When C on O's site next to P on Si's site in α-quartz SiO2 (P3221) (charge 0, spin 1/2, about C1 symmetry, nucleus: O with 2 Si at 1.60 to 1.62 Å, 2.77 Å from the atom with the most spin) is calculated with PBEsol on HSE06 geometries, the Fermi contact hyperfine coupling a_iso of ¹⁷O is -2.71 MHz, the A_dip(¹⁷O) (A∥ = A_iso + 2A_dip) is -1.11 MHz, the ¹⁷O quadrupole coupling constant is -5.00 MHz and the integrated spin magnetization in the atom's Voronoi volume is 0.006 electrons.
When Ru substituting for In (Ru_{In}) in cubic diindium trioxide (charge +2, spin 3/2, on the In site with 6 O at a mean 2.18 Å, about S6 symmetry, nucleus: O with 4 In at 2.10 to 2.26 Å, 4.04 Å from the atom with the most spin, mean of 6 alike) is calculated with DD-PBE0 on HSE06 geometries, the Fermi contact hyperfine coupling a_iso of ¹⁷O is -2.00 MHz, the A_dip(¹⁷O) (A∥ = A_iso + 2A_dip) is -0.67 MHz, the ¹⁷O quadrupole coupling constant is -1.52 MHz and the integrated spin magnetization in the atom's Voronoi volume is 0.019 electrons.
We ran DD-PBE0 on HSE06 geometries on Cu substituting for Ti (Cu_{Ti}) in anatase titanium(IV) oxide (I4₁/amd) (charge 0, spin 3/2, about C2v symmetry, nucleus: O with 2 Ti at 1.92 Å and 1 Cu at 1.97 Å, 1.97 Å from the atom with the most spin) (remark: a lower, rearranged state exists) and found that its Fermi contact hyperfine coupling a_iso of ¹⁷O is -17.1 MHz, its A_dip(¹⁷O) (A∥ = A_iso + 2A_dip) is -11.6 MHz and its integrated spin magnetization in the atom's Voronoi volume is 0.209 electrons.
When Zn on Ga's site in InGaZnO4 (P2/m) (Ga and Zn ordered in rows, charge +1, spin 1, about Cs symmetry, nucleus: O with 1 Ga at 1.93 Å and 2 Zn at 2.05 to 2.08 Å, with the most spin, mean of 2 alike) is calculated with r²SCAN on HSE06 geometries (remark: a mean over unlike nuclei or directions; in a test radical the isotropic part was over 25% off the all-electron value), the Fermi contact hyperfine coupling a_iso of ¹⁷O is 3.69 MHz and the A_dip(¹⁷O) (A∥ = A_iso + 2A_dip) is -25.5 MHz.